DFT results

the Wannier-Mott model (on r²SCAN's masses and permittivity) run on AgCdInS₃ (I4̄2d) (remark: by the Wannier-Mott model) finished: computed binding energy of the exciton that the optical gap counts = 0.04 eV
the Wannier-Mott model (on r²SCAN's masses and permittivity) run on o-P₂Si (Pbam) (remark: by the Wannier-Mott model) finished: computed binding energy of the exciton that the optical gap counts = 0.04 eV
the Wannier-Mott model (on r²SCAN's masses and permittivity) run on BaCaSi (Pnma) (remark: by the Wannier-Mott model) finished: computed binding energy of the exciton that the optical gap counts = 0.01 eV
the Wannier-Mott model (on r²SCAN's masses and permittivity) run on Ba₃In₄O₉ (R32) (remark: by the Wannier-Mott model) finished: computed binding energy of the exciton that the optical gap counts = 0.17 eV
the Wannier-Mott model (on r²SCAN's masses and permittivity) run on AsS₂Te (P1) (remark: by the Wannier-Mott model) finished: computed binding energy of the exciton that the optical gap counts = 0.08 eV
the Wannier-Mott model (on r²SCAN's masses and permittivity) run on LiS₂Sm (I4₁/amd) (remark: by the Wannier-Mott model; 4f levels left out) finished: computed binding energy of the exciton that the optical gap counts = 0.09 eV
the Wannier-Mott model (on r²SCAN's masses and permittivity) run on anti-K2NiF4-type Bi₂Ca₄O (remark: by the Wannier-Mott model) finished: computed binding energy of the exciton that the optical gap counts = 0.03 eV
the Wannier-Mott model (on r²SCAN's masses and permittivity) run on In2GeTe (I-42d) (remark: by the Wannier-Mott model) finished: computed binding energy of the exciton that the optical gap counts = 0.00 eV
the Wannier-Mott model (on r²SCAN's masses and permittivity) run on CGa₃N₃Si (Pm) (remark: by the Wannier-Mott model) finished: computed binding energy of the exciton that the optical gap counts = 0.08 eV
the Wannier-Mott model (on r²SCAN's masses and permittivity) run on BaCdO₂ (Pnma) (remark: by the Wannier-Mott model) finished: computed binding energy of the exciton that the optical gap counts = 0.16 eV
the Wannier-Mott model (on r²SCAN's masses and permittivity) run on BaO₄Sn₃ (P6̄2c) (remark: by the Wannier-Mott model) finished: computed binding energy of the exciton that the optical gap counts = 0.15 eV
the Wannier-Mott model (on r²SCAN's masses and permittivity) run on cubic BaSnO3 (Pm-3m) (remark: by the Wannier-Mott model) finished: computed binding energy of the exciton that the optical gap counts = 0.11 eV
the Wannier-Mott model (on r²SCAN's masses and permittivity) run on S₃Sc₂ (Fddd) (remark: by the Wannier-Mott model) finished: computed binding energy of the exciton that the optical gap counts = 0.07 eV
the Wannier-Mott model (on r²SCAN's masses and permittivity) run on AlSe₆Y₃ (Cmc2₁) (remark: by the Wannier-Mott model) finished: computed binding energy of the exciton that the optical gap counts = 0.11 eV
the Wannier-Mott model (on r²SCAN's masses and permittivity) run on BaInAlTe4 (P4/nbm) (remark: by the Wannier-Mott model) finished: computed binding energy of the exciton that the optical gap counts = 0.05 eV
the Wannier-Mott model (on r²SCAN's masses and permittivity) run on bixbyite In₂O₃ (Ia3̄) (remark: by the Wannier-Mott model) finished: computed binding energy of the exciton that the optical gap counts = 0.14 eV
the Wannier-Mott model (on r²SCAN's masses and permittivity) run on Mo₂Re₂S₈Zn (Imm2) (remark: by the Wannier-Mott model) finished: computed binding energy of the exciton that the optical gap counts = 0.06 eV
the Wannier-Mott model (on r²SCAN's masses and permittivity) run on Se₄Sn₃Sr (R3̄m) (remark: by the Wannier-Mott model) finished: computed binding energy of the exciton that the optical gap counts = 0.00 eV
the Wannier-Mott model (on r²SCAN's masses and permittivity) run on BaSc₂Te₄ (Pnma) (remark: by the Wannier-Mott model) finished: computed binding energy of the exciton that the optical gap counts = 0.03 eV
the Wannier-Mott model (on r²SCAN's masses and permittivity) run on Ba₂BiInS₅ (Cmc2₁) (remark: by the Wannier-Mott model) finished: computed binding energy of the exciton that the optical gap counts = 0.12 eV
the Wannier-Mott model (on r²SCAN's masses and permittivity) run on PbIn2O5 (Cmcm) (remark: by the Wannier-Mott model) finished: computed binding energy of the exciton that the optical gap counts = 0.10 eV
the Wannier-Mott model (on r²SCAN's masses and permittivity) run on As₄Ga₂SiZn (I4̄2m) (remark: by the Wannier-Mott model) finished: computed binding energy of the exciton that the optical gap counts = 0.01 eV
the Wannier-Mott model (on r²SCAN's masses and permittivity) run on Ag₃Ga₂InSe₆ (I4̄) (remark: by the Wannier-Mott model) finished: computed binding energy of the exciton that the optical gap counts = 0.01 eV
the Wannier-Mott model (on r²SCAN's masses and permittivity) run on Ag₂GeHgS₂Te₂ (C2) (remark: by the Wannier-Mott model) finished: computed binding energy of the exciton that the optical gap counts = 0.01 eV